DFT results

r²SCAN ΔSCF on r²SCAN+rVV10 geometries gives an In atom (in C2H6In; bonded to 2 C, and to 3 Cu of the surface) of the adsorbed product of the step InMe3 → InMe2* + Me* on uncovered (111) face of copper (coverage = 1.14/nm2) (remark: not checked against measurements; the product may have lower forms) a work-function-corrected In 3d5/2 core-level shift relative to In bonded to 3 C in gaseous InMe3 (adsorbate-free surface Φ added) of -1.97 eV, an initial-state part of the In 3d5/2 shift (relative to In bonded to 3 C in gaseous InMe3, after adding the adsorbate-free surface's work function) of 0.94 eV and a final-state (screening) part of the In 3d5/2 shift (relative to In bonded to 3 C in gaseous InMe3, after adding the adsorbate-free surface's work function) of -2.91 eV.

PBEsol ΔSCF on r²SCAN+rVV10 geometries predicts that an In atom (bonded to 3 C, and to Co of the surface) of intact adsorbed InMe3 on bare CoSi2(111) slab whose topmost trilayer is Si–Co–Si (coverage = 0.91/nm2) (remark: not checked against measurements; at best metastable, as a reacted form is lower) has a work-function-corrected In 3d5/2 core-level shift relative to In bonded to 3 C in gaseous InMe3 (adsorbate-free surface Φ added) of -2.78 eV.

HSE06 ΔSCF on r²SCAN+rVV10 geometries gives a surface In atom (bonded to 5 O; 1.5 Å below the adsorbate-free surface's top heavy atom) beside the adsorbed product of the step O-Sn(NMe2)3* + H2O → O-Sn(NMe2)2(OH)* + HNMe2 (earlier: Sn(NMe2)4 binds at O-H and loses NMe2 as HNMe2) on hydroxylated bixbyite In2O3(111), with 3.4 bridging OH per nm² (coverage 0.56 per nm²) (remark: its lab check passed, but had no case like this; the product may have lower forms) an In 3d5/2 binding energy shift relative to the substrate peak of 0.48 eV.

HSE06 ΔSCF on r²SCAN+rVV10 geometries gives an In atom (bonded to 3 C, and to O of the surface) of intact adsorbed (3-dimethylaminopropyl)dimethylindium on amorphous InGaZnO4 surface with OH at an areal density of 6.9 nm⁻² (coverage = 0.86/nm2) (remark: not checked against measurements; one small patch, and a learned potential made the glass; the surface is metastable, as it has a lower form; partly dissociated, with a bond stretched by over 18%; a bond of the surface opens) a core-level In 3d5/2 binding-energy shift (relative to In bonded to 3 C and N in gaseous InMe2(dmp)) of -0.58 eV.

r²SCAN ΔSCF on r²SCAN+rVV10 geometries predicts that an In atom (bonded to 2 C, and to F of the surface) of intact adsorbed InMe3 on AlN(0001), with three F for every four top Al atoms (coverage 1.00 per nm²) (remark: not checked against measurements; the slab has an unscreened polarization field; partly dissociated, with a bond stretched by over 18%; at best metastable, as a reacted form is lower; a bond of the surface opens) has a binding-energy shift ΔE_B of the In 3d5/2 peak from In with 3 C neighbours in trimethylindium vapour of 1.73 eV, an initial-state core-level binding-energy shift of In 3d5/2 relative to In bonded to 3 C in TMI gas of 2.78 eV and a final-state term of the In 3d5/2 CLS (total minus initial-state part) relative to In bonded to 3 C in gaseous InMe3 of -1.05 eV.

HSE06 ΔSCF on r²SCAN+rVV10 geometries gives a surface In atom (bonded to 3 P, and to Cl of the adsorbate; 0.5 Å below the adsorbate-free surface's top heavy atom) beside intact adsorbed SiMe3Cl on bare (110) face of InP (coverage = 0.68/nm2) (remark: its lab check passed, but had no case like this) an In 3d5/2 binding energy shift relative to the substrate peak of 0.26 eV.